DFT results

Task: estimate the r2SCAN result for a (101)-oriented LaCo<sub>2</sub>Ge<sub>2</sub> surface (No. 139) (terminated by Ge over Co).
Answer: surface energy 1.5 J/m2

Task: estimate the HSE06 result for the (001) surface of Cs4MnAs2S8 (P-1) (ending in Cs over MnS, from the bulk band edges).
Answer: electron affinity 1.6 eV

Task: estimate the HSE06 result for interstitial silver (Ag<sub>i</sub>) diffusion in corundum Al<sub>2</sub>O<sub>3</sub> (q = +2, unpaired electrons: 1) (remark: this method missed its lab check).
Answer: migration barrier (in all three dimensions) 1.99 eV

Task: estimate the r²SCAN with HSE06 band edges result for lanthanum on the strontium site in SrZr(PO<sub>4</sub>)<sub>2</sub> (No. 2) (remark: further charges may be stable).
Answer: transition level above valence band (+1/0) 4.71 eV and transition level below conduction band (+1/0) 1.38 eV

Task: estimate the r²SCAN+U+rVV10 result for FeCl<sub>3</sub> (No. 148).
Answer: layer net moment 5 μB per formula unit, layer thickness between outermost nuclei 2.74 Å, layer strain when freed 0.2 %, layer spacing in the crystal 5.78 Å and shortest contact between layers 3.63 Å

Task: estimate the HSE06 result for a complex of zirconium on the silicon site and the lithium interstitial in alpha-quartz SiO<sub>2</sub> (No. 154).
Answer: transition level above valence band (+1/0) 6.16 eV and transition level below conduction band (+1/0) 1.63 eV

Q: What does r²SCAN+rVV10 give for a (001)-oriented HgIn<sub>2</sub>Te<sub>2</sub> surface (No. 11) (terminated by Te over In)?
A: The surface energy is 0.4 J/m2.

Task: estimate the HSE06 result for a (11-1)-oriented CuAlTeS surface (No. 9) (terminated by Te over Al, Te and Al, from the bulk band edges).
Answer: electron affinity 3.3 eV

Q: What does HSE06 give for a (010)-oriented β-SnB<sub>4</sub>O<sub>7</sub> surface (terminated by Sn (out of SnB<sub>2</sub>) over 2 O, 2 B (out of SnB<sub>2</sub>) and O, from the bulk band edges)?
A: The electron affinity is 0.8 eV.

Q: What does r²SCAN+rVV10 give for a (110)-oriented CuHg<sub>2</sub>AlTe<sub>4</sub> surface (No. 31) (terminated by CuTe over HgTe, from the bulk band edges)?
A: The ionization potential is 4.9 eV.

Task: estimate the r2SCAN result for a (011)-oriented La<sub>6</sub>Si<sub>7</sub>Br<sub>3</sub> surface (No. 59) (terminated by Br over Si).
Answer: outer atoms move out from slab middle (Br) -0.28 Å

Q: What does r²SCAN+rVV10 with HSE06 band edges give for oxygen on the arsenic site in Cd<sub>2</sub>GeSiAs<sub>4</sub> (No. 82)?
A: The zero phonon line (electron capture at charge 0) is 0.62 eV, the relaxation energy (electron capture at charge 0) is 0.41 eV, the mean phonon energy (electron capture at charge 0) is 25 meV, the lower bound on the Huang Rhys factor (electron capture at charge 0) is 16.3 and the classical barrier to nonradiative capture (electron capture at charge 0) is 0.03 eV.

Q: What does r2SCAN give for a (11-20)-oriented YCo(CN)<sub>6</sub> surface (No. 194) (terminated by 2 C over 2 N and YCoC<sub>2</sub>N<sub>2</sub>, from the bulk band edges)?
A: The ionization potential is 6.7 eV.

Q: What does HSE06 give for a (100)-oriented Sr<sub>3</sub>Al<sub>4</sub>O<sub>9</sub> surface (No. 2) (terminated by O over Sr, from the bulk band edges)?
A: The ionization potential is 6.2 eV.

Q: What does r2SCAN give for a (01-12)-oriented GaRhF<sub>6</sub> surface (No. 148) (terminated by F over 2 F)?
A: The filled surface states above valence top is 0.73 eV, the empty surface states below conduction bottom is 0.15 eV and the tensile surface stress averaged over directions is 0.6 N/m.

Task: estimate the r2SCAN result for a small electron polaron in ordered ZnSe<sub>0.2</sub>S<sub>0.8</sub> (No. 119) (remark: no self-trapped carrier was found).
Answer: trapping energy 0.00 eV

Task: estimate the r²SCAN+rVV10 result for In<sub>2</sub>Ta<sub>3</sub>Se<sub>6</sub> (No. 187).
Answer: nearest neighbours (Ta–Se) 2.58 Å and nearest neighbours (In–Se) 3.21 Å

Q: What does r2SCAN give for Ag<sub>3</sub>Sn<sub>2</sub>Si<sub>3</sub>P<sub>6</sub> (No. 217)?
A: The nearest neighbours (Si–P) is 2.26 Å, the nearest neighbours (Ag–P) is 2.61 Å and the nearest neighbours (Sn–P) is 2.62 Å.

Task: estimate the r2SCAN result for a complex of calcium on the hafnium site and titanium on the hafnium site in m-HfO<sub>2</sub> (remark: the host may rearrange around Ca_Hf–Ti_Hf(0)).
Answer: transition level above valence band (0/-2) 0.46 eV

Task: estimate the r²SCAN with HSE06 band edges result for the hydrogen interstitial in V<sub>2</sub>WO<sub>8</sub> (No. 8) (remark: further charges may be stable).
Answer: zero phonon line (hole capture at charge 0) 2.44 eV, relaxation energy (hole capture at charge 0) 0.59 eV, mean phonon energy (hole capture at charge 0) 81 meV, lower bound on the Huang Rhys factor (hole capture at charge 0) 7.3, classical barrier to nonradiative capture (hole capture at charge 0) 1.44 eV and emission peak if radiative (hole capture at charge 0) 1.85 eV

Task: estimate the r²SCAN+rVV10 result for a (111)-oriented Pb<sub>2</sub>(HF<sub>2</sub>)(PF<sub>6</sub>)F<sub>2</sub> surface (No. 2) (terminated by 3 F over PbF).
Answer: tensile surface stress averaged over directions 0.2 N/m

Q: What does r2SCAN give for a complex of fluorine on the oxygen site and an yttrium vacancy in cubic Y<sub>2</sub>O<sub>3</sub>?
A: The binding energy (positive if they attract) (F_O(+1) + v_Y(-3) → F_O–v_Y(-2)) is 1.49 eV.

Q: What does r²SCAN+rVV10 with HSE06 band edges give for nitrogen on the selenium site in YBiSe<sub>3</sub> (No. 11) (lattice site 2e (0.98, 0.25, 0.66), growth environment where the defect forms most readily) (remark: further charges may be stable)?
A: The formation energy with Fermi level in mid gap is 2.11 eV.

Task: estimate the HSE06 result for a (100)-oriented Ba(OH)I surface (No. 62) (terminated by I over O, from the bulk band edges).
Answer: ionization potential 7.3 eV